Q: What does r2SCAN give for beryllium oxide (BeO) (space group P4_2/mnm, tetragonal)?
A: The lattice constant a is 4.612 Å, the c is 2.686 Å, the ρ is 2.908 g/cm³, the average nearest-neighbor distance is 1.614 Å and the closest interatomic contact involving beryllium is 1.614 Å.
When it is measured, a = 4.75, c = 2.74 Å (β, high-temperature phase, prepared at 2100 C, X-ray diffraction) and the density is 2.69 g/cm³ (β, tetragonal, theoretical density, high-temperature phase).

Task: estimate the r2SCAN result for the Mg-Hf-Zn compound MgHfZn (space group P4/nmm, tetragonal).
Answer: lattice constant a 3.277 Å, c 10.70 Å, ρ 7.754 g/cm³ and average nearest-neighbor distance 2.827 Å

Task: estimate the r2SCAN result for Rb2ZrClI3Br2 (space group Cm, monoclinic) (+2% [001] uniaxial strain).
Answer: lattice constant a 10.71 Å, unit-cell parameter b 11.61 Å, c 7.850 Å, ρ 3.908 g/cm³, average nearest-neighbor distance 2.866 Å and minimum first-shell coordination distance d_min of Zr 2.456 Å

Q: What does HSE06 give for LiAlSi2O6 (space group C222, orthorhombic)?
A: The lattice constant a is 5.239 Å, the unit-cell parameter b is 9.079 Å, the c is 5.476 Å, the ρ is 2.373 g/cm³ and the average nearest-neighbor distance is 1.662 Å.
Measurements on LiAlSi2O6 (spodumene, C2/c) find a density of 3.13 g/cm³.